Calculated properties

## α-cristobalite SiO2(101) with 4.9 single silanols per nm², band of the bend of OH bonded to Hf (mixed with the torsion of OH bonded to Si; one mode per cell) at the reacting site after the step Hf-O-H* + TiCl4 → Hf-O-TiCl3* + HCl (earlier: HfCl4 binds at O-H and loses Cl as HCl, then H2O replaces the grafted group's Cl with OH, releasing HCl (three times)), 1.6 nm² cell
rev-vdW-DF2 results
remark: not checked against measurements; the product may have lower forms
infrared intensity (per cell, field normal to the surface): 0.1 km/mol

## dissociation of adsorbed CH3OH into adsorbed CH2OH and H on PF3-precovered Ru(0001) (2.9 PF3 per nm²), surface cell area 1.02 nm²
harmonic transition-state theory on optB88-vdW//rev-vdW-DF2 results
remark: the same calculation in rev-vdW-DF2 missed its lab check on clean surfaces' barriers; any barrier to entering the layer is left out
log10 of the reaction probability per collision from the gas (300 °C, if the layer doesn't block it): -1.8

## non-crystalline In–Ga–Zn oxide with [In]:[Ga]:[Zn] = 1:2:1, Ga atom (bonded to 4 O at 1.82 to 1.91 Å), defect-free, melt-quenched sample 8
LAK on r²SCAN geometries results
remark: such values missed their lab check; a learned potential made the glass; the sign means little, as η is near 1
quadrupole coupling C_Q of ⁷¹Ga: -9.9 MHz

## dicobalt silicide (Pnma), Si randomly substituted for Co, defect concentration 5% on the Co sublattice, 3.1 per 100 sites overall, FM starting configuration
PBEsol results
density: 7.66 g/cm³
volume change from the perfect crystal with as many sites (uncertain by 0.5 points or more): 1.1 %

## HZO (Pc), Ta atom occupying a Hf lattice site complexed with H in an interstitial position, spin magnetic moments of 0 and 1 μB in charge states 0 and -1, respectively, metastable in charge state -1
r2SCAN results
remark: this method missed its lab check
transition level above valence band (0/-1): 4.07 eV
transition level below conduction band (0/-1): 0.40 eV

## Ta (Im-3m), interstitial Fe
PBEsol on r²SCAN geometries results
remark: not checked against measurements
solution energy (against bulk Fe): 2.80 eV

## amorphous GeO2, reaction Ge-O + CH3OH → Ge-OCH3 + H-O of one molecule with one Ge-O bond, at one 1.74 Å bond picked as typical, with the attacked Ge bonded to 4 O, and the leaving O to 2 Ge at an angle of 126° to the bond
PBE0-D3(BJ) on r²SCAN+rVV10 geometries results
remark: a learned potential made the glass
calculated gap of the cell at Γ (before the molecule comes): 5.89 eV
calculated gap of the cell at Γ (with the molecule beside it, before it reacts): 5.68 eV
calculated gap of the cell at Γ (in the product): 5.50 eV

## cyclo[CH2CH2CH2CHCH] adsorbed on Al-terminated D023-ZrAl3(110)
detailed balance with unit sticking on rev-vdW-DF2 results
remark: this method missed its lab check on binding energies
log10 of the desorption rate constant in s⁻¹ (200 °C): 7.6
log10 of the desorption rate constant in s⁻¹ (300 °C): 9.3
log10 of the desorption rate constant in s⁻¹ (400 °C): 10.5

## Cl_Se-substituted γ-InSe (R3m) at an Cl fraction of 3.12% on the Se site, 5.3×10²⁰ cm⁻³, bulk layered solid, neutral supercell doping, In-bonded site (3 neighbors) in the +z half of its layer, frozen undoped r2SCAN+rVV10 lattice, scalar-relativistic (no SOC)
LAK on r²SCAN+rVV10 geometries results
remark: the same calculation in HSE06 missed its lab check; the sampled k-points may miss some valleys
optical effective mass of the electrons: 0.376 m_e
unscreened plasma energy: 1.39 eV

## loss of H⁺ and H2O from [Hf(H3SiO4)(OH)(H2O)5]²⁺ to give [Hf(H3SiO4)(OH)2(H2O)3]⁺ in aqueous solution, ligand, in any protonation state: silicate
ωB97M-V/C-PCM//B3LYP-D4 with no outer waters and a literature proton hydration energy results
remark: the same calculation in ωB97M-V/SMD missed its lab check
pKa at 25 °C: -7.9

## V_O defect in the interface region of Al2SiO5 on GaN(0001), 2.4 Å into the amorphous Al2SiO5 from interface 1, the Ga face, (0001), of GaN against Al2SiO5, total charge 0, reaction: Si-Si + H2 → Si-H + H-Si
HSE06 results
remark: one path at one site in one model; the reactants have a lower arrangement; not checked against measurements
forward barrier: 0.64 eV
reaction energy (final less initial state): -2.03 eV

## amorphous InZnO_x (In/Zn = 2/1), In atom (bonded to 6 O at 2.05 to 2.48 Å), defect-free, melt-quenched sample 3
r²SCAN with semicore states results
remark: such values missed their lab check, which had only other elements; a learned potential made the glass
quadrupole coupling C_Q of ¹¹⁵In: -302 MHz

## AlN(0001) with F at three quarters of a monolayer relative to top Al, after HF adsorption of 2.0 per nm², 1.00 nm² surface cell
r²SCAN+rVV10 results
remark: a rebuilt layer, which a real surface needn't reach; from a provisional projection; the polar slab has an unscreened field
mean ICOHP of the intact back bonds to Al before the modification (lifted surface N bonded to 2 H of the added atoms): -5.59 eV
mean ICOHP of the intact back bonds to Al after the modification (lifted surface N bonded to 2 H of the added atoms): -5.06 eV

## H-terminated Ge(100)-(2×1) with one H per dimer atom, reaction Ge-H* + Si2Cl6 → Ge-Cl* + SiH(SiCl3)Cl2 (ligand's swap with surface hydrogen; SiCl3 = trichlorosilyl), 1.28 nm² surface cell
transition-state theory on HSE06-D3(BJ)//r²SCAN+rVV10 with a ωB97M-V cluster correction results
remark: not checked against measurements
log10 of the rate constant of crossing the barrier in s⁻¹ (from the adsorbed state, 300 °C): -0.4
log10 of the rate constant of crossing the barrier in s⁻¹ (from the adsorbed state, 400 °C): 1.6

## V_O near the SiO2/Si0.75Ge0.25(001) interface, Si0.75Ge0.25 strained to Si, 5.7 Å into the amorphous SiO2 from interface 1, total charge 0, reaction: Si-Si + a free H atom → Si• + H-Si, or a bridge of H
RPBE results
remark: one path at one site in one model; the start is hardly a minimum; not checked against measurements
forward barrier: 0.04 eV
reaction energy (final less initial state): -1.09 eV

## zinc-blende cadmium sulphide, vanadium atom occupying a Cd lattice site
HSE06 results
distance from the V atom to its nearest neighbour, S (charge +1): 2.36 Å
displacement of the V atom from the lattice site (charge +1): 0.03 Å
distance from the V atom to its nearest neighbour, S (charge 0): 2.46 Å
displacement of the V atom from the lattice site (charge 0): 0.09 Å

## Br-capped Si(100)-(2×1) dimer surface, one Br per dimer atom, after F substitution of 3.4 Br per square nanometre, removal of one surface atom as SiF4(g), 1.18 nm² surface cell
HSE06//r²SCAN+rVV10 results
remark: not checked against measurements; an upper bound
removal energy (at the easiest site found, with any ligands taken from the surface): 4.42 eV

## tungsten carbide (P-6m2), Br hopping between interstitial positions, Br on the C site with that atom kicked out in the ground state, along the fastest diffusion direction, in the (001) plane
RPBE + harmonic transition-state theory on rescaled r²SCAN geometries and vibrations results
remark: not checked against measurements; the small cell strains the interstitial, raising its energy; the small cell strains the saddle, raising its energy; one saddle of the network is mostly a move of host atoms, with an assumed prefactor; a lower path may have been missed; most of the impurity would be trapped at vacancies, so a measured diffusivity would be lower
log10 of the diffusivity in m²/s (100 °C): -87.1
log10 of the diffusivity in m²/s (400 °C): -51.4
log10 of the diffusivity in m²/s (800 °C): -34.9
activation energy of diffusion (Arrhenius slope at 400 °C): 5.93 eV
log10 of the diffusion prefactor D0 in m²/s (400 °C): -7.0

## gaseous SiMe(SH), name: methyl(sulfanyl)silicon
binary-encounter-Bethe (BEB) theory on G0W0 levels//ωB97X-D3(BJ) results
remark: not checked against measurements
total electron-impact ionization cross section at 10 eV: 0.318 Å²
total electron-impact ionization cross section at 12 eV: 1.15 Å²
total electron-impact ionization cross section at 15 eV: 2.75 Å²
total electron-impact ionization cross section at 20 eV: 5.61 Å²
total electron-impact ionization cross section at 30 eV: 9.13 Å²
total electron-impact ionization cross section at 50 eV: 11.3 Å²

## Zn4SeS3 (P-43m), Cu in an interstitial position, atomically ordered alloy, each species in equilibrium with its pure elemental phase
r²SCAN with HSE06 band edges results
remark: a lower state may be missing; not checked against measurements
formation energy with Fermi level in mid gap: 1.43 eV
most stable charge with Fermi level in mid gap: 1 e

## oxygen vacancy near the Al2O3/Si(001) interface, 2.8 Å into the amorphous Al2O3 from interface 1, the upper (001) face of Si against Al2O3, total charge +1, reaction: H in the O vacancy → the vacancy + H on a nearby anion
r2SCAN results
remark: one path at one site in one model; only H's modes are counted; not checked against measurements
zero-point correction to the forward barrier (with hydrogen): -0.067 eV
zero-point correction to the forward barrier (with deuterium): -0.047 eV
zero-point correction to the reverse barrier (with hydrogen): -0.148 eV
zero-point correction to the reverse barrier (with deuterium): -0.105 eV
zero-point correction to the reaction energy (with hydrogen): 0.081 eV
zero-point correction to the reaction energy (with deuterium): 0.057 eV

## H* release from Mo((CH3)3CN)2(N(CH3)2)2* to form Mo(CH3C(CH2)(CH3)N)((CH3)3CN)(N(CH3)2)2* on Mo(321) bearing a coadsorbed O layer of 7.8 atoms per nm², surface cell area 1.67 nm²
RPBE//rev-vdW-DF2 results
remark: the layer rearranges into a higher form than its reference, and a lower one may exist; it may split as it lands; the reactant is unbound in this method, so this means little
activation barrier from the adsorbed reactant: 0.90 eV

## β-Si3N4(10-10) surface with 4.5 NH2 groups and 4.5 NH groups per nm², etch step (*N)2SiF2 + H2O(g) → (*N)SiF2(OH) + *NH (H2O breaking the Si-N back bond; once the site has reacted with 1 HF), 1.32 nm² surface cell
r²SCAN+rVV10 results
Si-O distance at the transition state (a bond that the reaction forms): 1.83 Å
N-H distance at the transition state (a bond that the reaction forms): 1.35 Å
O-H distance at the transition state (a bond that the reaction breaks): 1.16 Å
Si-N distance at the transition state (a bond that the reaction breaks): 2.10 Å
lower bound on the transition state's imaginary frequency: 895 cm-1

## Al(Me-amd)Cl2(ads) → AlCl2(ads) + Me-amd(ads) on RuAl(110) (Al/Ru-terminated), Me-amd: N,N'-dimethylacetamidinate
RPBE//rev-vdW-DF2 results
remark: this method puts whole depositions too far uphill
reaction energy (each species adsorbed separately): -0.18 eV